Simulation summary

Calculations on potassium vanadium bromide (K2VBr6) (Fm-3m) (spin-paired calculation) with mBEEF yield a density of states within about 0.4 eV of the Fermi level of 0.843 states/eV per atom.
With r²SCAN, we obtain for copper germanide (Cu2Ge) (Pnma) a density of states within about 0.4 eV of the Fermi level of 0.293 states/eV per atom and an energy relative to the Fm-3m structure of -41.49 meV/atom.
Calculations on the Sc-Co-Ag compound Sc3CoAg2 (Cmmm) (+2.4% biaxial strain parallel to (001), zero out-of-plane strain) with LDA yield a density of states within about 0.4 eV of the Fermi level of 0.796 states/eV per atom, an energy relative to the unstrained cell of 14.30 meV/atom and a mean in-plane stress, positive in tension of 5.318 GPa.
Calculations on W3GaC2 (P63/mmc) (-2.4% biaxial strain in the (0001) plane) with r²SCAN yield a density of states within about 0.4 eV of the Fermi level of 0.627 states/eV per atom, an energy relative to the unstrained cell of 19.11 meV/atom and a mean in-plane stress, positive in tension of -9.498 GPa.
With SG4, we obtain for copper tin zinc oxide (CuSn2Zn3O6) (P4mm) a density of states within about 0.4 eV of the Fermi level of 0.320 states/eV per atom.
Calculations on Ca2SiTe4 (Imma) (Imma ordering, 62% unlike pairs) with LDA yield a density of states within about 0.4 eV of the Fermi level of 0.303 states/eV per atom.
With r2SCAN+rVV10+SOC, we obtain for Mg4Ag2Au4InHg (P2/m) a density of states within about 0.4 eV of the Fermi level of 0.245 states/eV per atom.
With rMS-RPBEl, we obtain for neptunium manganese silicide (NpMn2Si2) (P4/mmm) (remark: doubtful) a density of states within about 0.4 eV of the Fermi level of 1.112 states/eV per atom, a spin polarisation near the Fermi level of -57.22 % and a largest spin moment on one atom of 3.455 μB.
Calculations on the Mg-Mo-Ni-Rh compound Mg2Mo4NiRh5 (I4/mmm) (ε_biax = -2% in the (001) plane) with GAM yield a density of states within about 0.4 eV of the Fermi level of 0.702 states/eV per atom.
Calculations on ZrSn3S5Te3 (P3m1) (at p = 1 GPa) with TM yield a density of states within about 0.4 eV of the Fermi level of 0.244 states/eV per atom.
With r²SCAN, we obtain for the Pd-Au-Ag-In compound Pd5AuAgIn5 (Cm) (ε_biax = +1% in the (100) plane) a density of states within about 0.4 eV of the Fermi level of 0.376 states/eV per atom, an energy relative to the unstrained cell of 2.320 meV/atom and a mean in-plane stress, positive in tension of 1.684 GPa.
With rev-vdW-DF2, we obtain for Si9C7 (R3m) (remark: doubtful) a density of states within about 0.4 eV of the Fermi level of 0.226 states/eV per atom.